Calculated properties

At the LAK level, CoP [P-6m2] shows a calculated E_gap of 0.00 eV.
According to PBE, klockmannite copper(II) selenide [#194] has a D(E) averaged from about 0.4 eV below to about 0.4 eV above EF of 0.356 states/eV per atom.
According to vdW-DF-cx, fluorite MgF2 [Fm-3m] (-1% uniaxial strain along [110]) (remark: doubtful) has a harmonic mean of the directional hole effective masses of 2.071 m0.
At the PBE+D3(BJ) level, bismuth monotelluride [#164] ((0001) biaxial strain, ε∥ = +2.4%, ε⊥ = 0) shows a strain energy of 10.98 meV/atom and an average in-plane normal stress (+ tensile, − compressive) of 2.082 GPa.
At the HSE06 level, AgCuSe [Cmcm] shows a calculated minimum direct band gap of 0.763 eV.
At the PBEsol level, NbZr₂CN₂ [#107] shows a D(E) averaged from about 0.2 eV below to about 0.2 eV above EF of 0.311 states/eV per atom.
At the PBE level, 10H-SiC [P3m1] (+3.6% uniaxial strain along [1-100], other dimensions held) shows a harmonic mean of the directional hole effective masses of 0.663 m0, a strain energy of 19.48 meV/atom and a σ_uniaxial (tensile > 0) of 16.17 GPa. As measured, unstrained SiC (phase not stated) has a hole mass of 1 m_e.
According to PBE, Sn₂Ge₃Se₄Te [#107] (remark: doubtful: it includes the strain energy of another functional's geometry) has a formation energy from the elements of -0.24 eV per atom.
At the PBEsol level, LiAlSn2O6 [R3] (+2.4% biaxial strain in the (0001) plane) (remark: doubtful) shows a harmonic mean of the directional hole effective masses of 3.506 m0.
According to PBE+D4, Hg2SeTe [P-4m2] has a volume of 32.3 Å3/atom.
At the PBE0@PBE level, an ultrathin sheet of Bi₅SbSeTe₈ (+1.5% uniaxial strain along the shortest lattice vector) shows a calculated E_gap of 1.68 eV.
At the HSEsol level, Mo2ZrVSe8 [P-3m1] shows a net magnetic moment μ of 0.09 μ_B/atom.